La2MgGa3Al4 (space group P-4m2) by r²SCAN => formation energy from the elements -0.46 eV/atom
TiPd5Al4 (space group P4/mmm) by r²SCAN => total magnetic moment per atom 0.00 Bohr magnetons per atom
Ba2CdUO6 (space group C2/m) by r²SCAN => formation energy from the elements -2.97 eV/atom
magnesium gallium bromide (MgGa2Br8) (space group C2/c, no. 15) by r2SCAN+rVV10 => atomic volume 30.2 Å³/atom